First-principles data

wurtzite GaN with B on 8.33% of the cation sites, (0001) film at +1% biaxial strain, one quasi-random Ga44B4N48 cell, uniform polarization reversal through the layered hexagonal structure / r2SCAN+rVV10 (remark: this method missed its lab check; real films switch at far lower fields) / intrinsic coercive field from the path's steepest slope (forward): 37.9 MV/cm / intrinsic coercive field from the path's steepest slope (backward): 38.4 MV/cm
polar orthorhombic (Pca21) ZrO2 with Ga on 6.25% of the cation sites and F on 3.12% of the anion sites, stress-free, one quasi-random Zr30Ga2O62F2 cell, uniform polarization reversal with the polar and spacer layers swapping roles / LDA (remark: the same calculation in r2SCAN+rVV10 missed its lab check; real films switch at far lower fields) / intrinsic coercive field from the path's steepest slope (forward): 9.1 MV/cm / intrinsic coercive field from the path's steepest slope (backward): 5.4 MV/cm
cation-codoped polar orthorhombic ZrO2 containing Lu (3.12% of cation sites) and Nb (3.12% of cation sites), stress-free, one quasi-random Zr30LuNbO64 cell, uniform polarization reversal with oxygen crossing the cation planes, through Pbcm / r2SCAN (remark: the same calculation in r2SCAN+rVV10 missed its lab check; real films switch at far lower fields) / intrinsic coercive field from the path's steepest slope (forward): 14.7 MV/cm / intrinsic coercive field from the path's steepest slope (backward): 14.8 MV/cm
polar orthorhombic HfO2 containing Sn on 6.25% of cation sites and uncompensated V_O on 3.12% of O sites, stress-free, one quasi-random Hf30Sn2O62 cell, uniform polarization reversal with oxygen crossing the cation planes, through Pbcm / r2SCAN (remark: the same calculation in r2SCAN+rVV10 missed its lab check; real films switch at far lower fields) / intrinsic coercive field from the path's steepest slope (forward): 16.7 MV/cm / intrinsic coercive field from the path's steepest slope (backward): 16.8 MV/cm
Pca21-phase HfO2 with Ta on 12.5% and vacancies on 3.12% of the cation sites, the vacancies compensating the dopant charge, stress-free, one quasi-random Hf27Ta4O64 cell, uniform polarization reversal with oxygen crossing the cation planes, through Pbcm / PBEsol (remark: the same calculation in r2SCAN+rVV10 missed its lab check; real films switch at far lower fields) / intrinsic coercive field from the path's steepest slope (forward): 20.9 MV/cm / intrinsic coercive field from the path's steepest slope (backward): 22.5 MV/cm
La–Al co-doped polar o-phase HfO2 (Pca2_1) with La on 3.12% and Al on 3.12% of cation sites, compensated by vacancies on 1.56% of O sites, stress-free, one quasi-random Hf30LaAlO63 cell, uniform polarization reversal through the tetragonal structure / r2SCAN+rVV10 (remark: this method missed its lab check; the tetragonal structure is distorted; real films switch at far lower fields) / intrinsic coercive field from the path's steepest slope (forward): 15.1 MV/cm / intrinsic coercive field from the path's steepest slope (backward): 10.0 MV/cm
wurtzite AlN with Ca on 8.33% of the cation sites and Si on 8.33% of the cation sites, (0001) film at +2% biaxial strain, one quasi-random Al40Ca4Si4N48 cell, uniform polarization reversal through the layered hexagonal structure / PBEsol (remark: the same calculation in r2SCAN+rVV10 missed its lab check; real films switch at far lower fields) / intrinsic coercive field from the path's steepest slope (forward): 28.4 MV/cm / intrinsic coercive field from the path's steepest slope (backward): 28.7 MV/cm
polar orthorhombic (Pca21) Hf0.5Zr0.5O2 with Si on 6.25% of the cation sites, (111) film at 0% biaxial strain, one quasi-random Hf15Zr15Si2O64 cell, uniform polarization reversal through the tetragonal structure / r2SCAN (remark: the same calculation in r2SCAN+rVV10 missed its lab check; the tetragonal structure is distorted; real films switch at far lower fields) / intrinsic coercive field from the path's steepest slope (forward): 28.8 MV/cm / intrinsic coercive field from the path's steepest slope (backward): 9.1 MV/cm
polar orthorhombic (Pca21) Hf0.5Zr0.5O2 with Sc on 6.25% of the cation sites and compensating vacancies on 1.56% of the O sites, (111) film at +1% biaxial strain, one quasi-random Hf15Zr15Sc2O63 cell, uniform polarization reversal with oxygen crossing the cation planes, through Pbcm / r2SCAN+rVV10 (remark: this method missed its lab check; real films switch at far lower fields) / intrinsic coercive field from the path's steepest slope (forward): 17.3 MV/cm / intrinsic coercive field from the path's steepest slope (backward): 17.1 MV/cm
polar orthorhombic HfO2 containing Zr on 25% of the cation sites in a planar arrangement, adjacent cation planes normal to the a axis being filled in turn, stress-free, Hf24Zr8O64 cell, uniform polarization reversal with oxygen crossing the cation planes, through Pbcm / r2SCAN+rVV10 (remark: this method missed its lab check; real films switch at far lower fields) / intrinsic coercive field from the path's steepest slope (forward): 16.4 MV/cm / intrinsic coercive field from the path's steepest slope (backward): 16.5 MV/cm
polar orthorhombic (Pca21) HfO2 with Ta on 3.12% of the cation sites and N on 1.56% of the anion sites, stress-free, one quasi-random Hf31TaO63N cell, uniform polarization reversal through the tetragonal structure / r2SCAN (remark: the same calculation in r2SCAN+rVV10 missed its lab check; real films switch at far lower fields) / intrinsic coercive field from the path's steepest slope (forward): 18.2 MV/cm / intrinsic coercive field from the path's steepest slope (backward): 19.3 MV/cm
La-doped wurtzite Ga0.75Sc0.25N with La on 16.7% of cation sites, stress-free, one quasi-random Ga28Sc12La8N48 cell, uniform polarization reversal through the layered hexagonal structure / PBEsol (remark: the same calculation in r2SCAN+rVV10 missed its lab check; real films switch at far lower fields) / intrinsic coercive field from the path's steepest slope (forward): 17.9 MV/cm / intrinsic coercive field from the path's steepest slope (backward): 20.0 MV/cm
wurtzite Al0.75Sc0.25N with Ge on 6.25% of the cation sites and compensating vacancies on 2.08% of the cation sites, stress-free, one quasi-random Al32Sc12Ge3N48 cell, uniform polarization reversal through the layered hexagonal structure / r2SCAN (remark: the same calculation in r2SCAN+rVV10 missed its lab check; real films switch at far lower fields) / intrinsic coercive field from the path's steepest slope (forward): 20.4 MV/cm / intrinsic coercive field from the path's steepest slope (backward): 20.5 MV/cm
Pca21-phase Hf0.5Zr0.5O2 with W on 6.25% and vacancies on 3.12% of the cation sites, the vacancies compensating the dopant charge, stress-free, one quasi-random Zr15Hf14W2O64 cell, uniform polarization reversal with oxygen crossing the cation planes, through Pbcm / LDA (remark: the same calculation in r2SCAN+rVV10 missed its lab check; real films switch at far lower fields) / intrinsic coercive field from the path's steepest slope (forward): 17.9 MV/cm / intrinsic coercive field from the path's steepest slope (backward): 21.0 MV/cm
cation-codoped polar orthorhombic ZrO2 containing Gd (12.5% of cation sites) and Ta (12.5% of cation sites), stress-free, one quasi-random Zr24Gd4Ta4O64 cell, uniform polarization reversal with oxygen crossing the cation planes, through Pbcm / r2SCAN (remark: the same calculation in r2SCAN+rVV10 missed its lab check; real films switch at far lower fields) / intrinsic coercive field from the path's steepest slope (forward): 14.1 MV/cm / intrinsic coercive field from the path's steepest slope (backward): 14.7 MV/cm
polar orthorhombic (Pca21) ZrO2 with Bi on 12.5% of the cation sites and compensating vacancies on 3.12% of the O sites, stress-free, one quasi-random Zr28Bi4O62 cell, uniform polarization reversal with oxygen crossing the cation planes, through Pbcm / LDA (remark: the same calculation in r2SCAN+rVV10 missed its lab check; real films switch at far lower fields) / intrinsic coercive field from the path's steepest slope (forward): 14.8 MV/cm / intrinsic coercive field from the path's steepest slope (backward): 12.8 MV/cm